First-principles data

Zn(C₂H₅)₂* + IrF₆* → Zn(C₂H₅)₂F* + IrF₅* on Ir(111) by harmonic transition-state theory on r2SCAN+rVV10//rev-vdW-DF2 (remark: the same calculation in rev-vdW-DF2 missed its lab check on barriers; the path may rise further; only an estimate, as no saddle converged; a reactant or product has no intact minimum) → log10 of the forward rate constant in site⁻¹ s⁻¹ at 200 °C and unit coverages 7.9, log10 of the forward rate constant in site⁻¹ s⁻¹ at 300 °C and unit coverages 8.7, log10 of the forward rate constant in site⁻¹ s⁻¹ at 400 °C and unit coverages 9.3
elementary step cyclo[C(CC)CCHCCHCH]* + O* -> cyclo[C(CC)CCCCHCH]* + OH* on the Ru(101̄1) surface by harmonic transition-state theory on optB88-vdW//rev-vdW-DF2 (remark: the same calculation in rev-vdW-DF2 missed its lab check on barriers) → log10 of the forward rate constant in site⁻¹ s⁻¹ at 200 °C and unit coverages -3.3, log10 of the forward rate constant in site⁻¹ s⁻¹ at 300 °C and unit coverages -0.5, log10 of the forward rate constant in site⁻¹ s⁻¹ at 400 °C and unit coverages 1.6, log10(k_rev/s⁻¹) at 300 °C, per site at unit coverages 6.7
dissociation of adsorbed CCCC into 2 adsorbed C2 on the Ni/Si-terminated NiSi(111) surface by harmonic transition-state theory on rev-vdW-DF2 (remark: this method missed its lab check on barriers; the saddle has no imaginary mode on a rigid slab) → decadic logarithm of the forward rate coefficient in s⁻¹ at 200 °C -2.2, decadic logarithm of the forward rate coefficient in s⁻¹ at 300 °C 0.6, decadic logarithm of the forward rate coefficient in s⁻¹ at 400 °C 2.6, log10(k_rev/s⁻¹) at 300 °C, per site at unit coverages -1.0
the reaction CH3C(CH2)CH3* + O* → CH3C(CH2)CH2* + OH* on W(110) by harmonic transition-state theory on optB88-vdW//rev-vdW-DF2 (remark: the same calculation in rev-vdW-DF2 missed its lab check on barriers) → log10 of the forward rate constant in site⁻¹ s⁻¹ at 200 °C and unit coverages -1.5, log10 of the forward rate constant in site⁻¹ s⁻¹ at 300 °C and unit coverages 1.0, log10 of the forward rate constant in site⁻¹ s⁻¹ at 400 °C and unit coverages 2.7, log10(k_rev/s⁻¹) at 300 °C, per site at unit coverages 5.5
reaction Rh(Me-amd)* + O* → Rh(CH3NC(CH3)NCH2)* + OH* on Rh(111), Me-amd: N,N'-dimethylacetamidinate by harmonic transition-state theory on optB88-vdW//rev-vdW-DF2 (remark: the same calculation in rev-vdW-DF2 missed its lab check on barriers) → log10 of the forward rate constant in site⁻¹ s⁻¹ at 200 °C and unit coverages 0.9, log10 of the forward rate constant in site⁻¹ s⁻¹ at 300 °C and unit coverages 2.8, log10 of the forward rate constant in site⁻¹ s⁻¹ at 400 °C and unit coverages 4.2, log10(k_rev/s⁻¹) at 300 °C, per site at unit coverages 3.2
SiF₂I* → SiF₂* + I* on the Si-terminated C54-TiSi₂(111) surface by harmonic transition-state theory on optB88-vdW//rev-vdW-DF2 (remark: the same calculation in rev-vdW-DF2 missed its lab check on barriers) → decadic logarithm of the forward rate coefficient in s⁻¹ at 200 °C 11.3, decadic logarithm of the forward rate coefficient in s⁻¹ at 300 °C 11.5, decadic logarithm of the forward rate coefficient in s⁻¹ at 400 °C 11.6, log10(k_rev/s⁻¹) at 300 °C, per site at unit coverages 10.6
fragmentation of adsorbed SiCl₂OH into SiCl₂ and OH adspecies on Si-terminated t-MoSi₂(112) by harmonic transition-state theory on RPBE//rev-vdW-DF2 → decadic logarithm of the forward rate coefficient in s⁻¹ at 200 °C 12.6, decadic logarithm of the forward rate coefficient in s⁻¹ at 300 °C 12.7, decadic logarithm of the forward rate coefficient in s⁻¹ at 400 °C 12.7, log10(k_rev/s⁻¹) at 300 °C, per site at unit coverages 9.3
CCCHCHCC* → CHCHCC* + C2* on Mo(321) by harmonic transition-state theory on optB88-vdW//rev-vdW-DF2 (remark: the same calculation in rev-vdW-DF2 missed its lab check on barriers) → decadic logarithm of the forward rate coefficient in s⁻¹ at 200 °C 3.5, decadic logarithm of the forward rate coefficient in s⁻¹ at 300 °C 5.2, decadic logarithm of the forward rate coefficient in s⁻¹ at 400 °C 6.3, log10(k_rev/s⁻¹) at 300 °C, per site at unit coverages 0.8